First-principles data

## bare buckled-dimer Ge(100)-p(2×2) + F (12.5 nm⁻²), recoil ejection of F from the surface, T = 0 K, cell area A = 1.28 nm², outward recoil ⊥ surface, outermost F bound to 1 surface Ge
r2SCAN+rVV10 on r2SCAN geometries results
remark: the same calculation in r2SCAN missed its lab check on differences between elements' cohesive energies
frozen-atom removal energy (to take neutral F far away with every atom frozen): 4.96 eV

## hexagonal boron nitride, carbon-carbon pair (C$_{N}$–C$_{B}$), at the measured lattice, charge +1, spin 1/2, about C2v symmetry, nucleus: B with 2 N at 1.43 Å and 1 C at 1.54 Å, 1.54 Å from the atom with the most spin, mean of 2 alike
DD-PBE0 on HSE06 geometries results
isotropic ¹¹B hyperfine coupling a: -18.9 MHz
axial ¹¹B hyperfine coupling b (A∥ = a + 2b): 1.20 MHz
quadrupole coupling eQVzz/h of ¹¹B: 4.02 MHz
net spin on the atom (in its Voronoi cell): 0.013 electrons

## reaction Mo((CH$_3$)$_3$CN)2(N(CH$_3$)$_2$)2* → Mo((CH$_3$)$_3$CN)2(CH$_3$NCH$_2$)(N(CH$_3$)$_2$)* + H* on Mo(321) precovered with 7.8 O per nm², slab area 1.67 × 10⁻¹⁴ cm² per cell
optB88-vdW//rev-vdW-DF2 results
remark: the same calculation in rev-vdW-DF2 missed its lab check on clean surfaces' barriers; the layer rearranges into a higher form than its reference, and a lower one may exist
energy of the transition state relative to the gas-phase reactant: -2.01 eV

## hydroxylated α-Al2O3(0001), with 15.3 bridging OH per nm², band of the bend of OH bonded to two Al (the 3rd highest in wavenumber of 3 such; 2 modes per cell) at the reacting site after the step Ru(dmbd)(CO)3 → Ru(dmbd)(CO)2* + CO (dmbd = 2,3-dimethylbutadiene), 1.4 nm² cell
GGA-PBEsol results
remark: not checked against measurements; the product may have lower forms; less sure, as it couples to atoms that were held
infrared intensity (per cell, field normal to the surface): 34 km/mol